Al2BAs3 (#119), -0.5% biaxial strain parallel to (110); DFT-LDA; E_strain: 0.473 meV atom⁻¹; average in-plane normal stress (+ tensile, − compressive): -0.754 GPa
Mg2Si (Fm-3m), +1.5% uniaxial strain along [001]; WC; E_strain: 1.718 meV atom⁻¹; σ (uniaxial, tension positive): 1.689 GPa
2H graphite (C), +1% biaxial strain parallel to (0001); DFT-LDA; E_strain: 6.832 meV atom⁻¹; average in-plane normal stress (+ tensile, − compressive): 12.33 GPa
Ga3Ta (#139), +2.4% biaxial strain parallel to (001); PET-MAD-S 1.6 (machine-learned potential); E_strain: 14.21 meV atom⁻¹; average in-plane normal stress (+ tensile, − compressive): 5.881 GPa
zinc-blende GaP (#216), +1% (001) biaxial strain, out-of-plane dimension fixed; PET-OMAD-S+D3(BJ) (machine-learned potential); E_strain: 2.227 meV atom⁻¹; average in-plane normal stress (+ tensile, − compressive): 1.790 GPa
B2NAs (P-4m2), +2% biaxial strain in the (001) plane; optB86b-vdW; E_strain: 9.630 meV atom⁻¹; average in-plane normal stress (+ tensile, − compressive): 7.869 GPa
SnSi3 (P3m1), +1% biaxial strain in the (0001) plane; r2SCAN meta-GGA; E_strain: 2.719 meV atom⁻¹; average in-plane normal stress (+ tensile, − compressive): 1.806 GPa
TiSb2 (#140), +1.5% biaxial strain parallel to (001); DFT (PBEsol); E_strain: 5.716 meV atom⁻¹; average in-plane normal stress (+ tensile, − compressive): 2.767 GPa
cubic CdSe (#216), +0.5% biaxial strain parallel to (001); PET-OMAD-S (machine-learned potential); E_strain: 0.170 meV atom⁻¹; average in-plane normal stress (+ tensile, − compressive): 0.196 GPa
ordered CdS0.5Te0.5 (#115), +0.75% biaxial strain parallel to (001); Stillinger-Weber (force field); E_strain: 0.747 meV atom⁻¹; average in-plane normal stress (+ tensile, − compressive): 0.549 GPa
rock-salt PbSe (Fm-3m), +1.5% biaxial strain in the (001) plane; PET-OMAD-S (machine-learned potential); E_strain: 4.934 meV atom⁻¹; average in-plane normal stress (+ tensile, − compressive): 1.788 GPa
YAlN2 (P3m1), -2% biaxial strain in the (0001) plane; PET-OMat-S (machine-learned potential); E_strain: 6.466 meV atom⁻¹; average in-plane normal stress (+ tensile, − compressive): -3.758 GPa